crystal & case & method & remark & energy change on moving the solute from a substitutional site in bulk Mo to the segregation site [eV] \\
\hline
Si at the Mo(110)/TaN(0001) coincidence interface with Ta-terminated WC-type TaN & most open Mo site, solute density 1/1.05 nm⁻², coincidence cell 15:14, twist 0.4°, ε(TaN) = 1.4%, -0.7% & DFT-r2SCAN & not checked against measurements; an idealized interface, with no sites tried inside the TaN & -0.13 \\
Nb at the symmetric Σ7 [-111] tilt grain boundary on the (321) plane in bcc Mo & solute on the Mo site 2.0 Å away from the interface plane, boundary area of 0.93 nm² per solute atom & DFT-r2SCAN & this method missed its lab check & 0.11 \\